DFT results

compound  symmetry  case  method  average nearest-neighbour interatomic distance [Å]  geometric slab thickness excluding atomic radii [Å]  minimum atomic pair distance r_min [Å]
BaMg2N2(110) surface  P2/m, monoclinic  d_slab = 8.0 Å  DFT (PBE)  2.175  5.718  2.012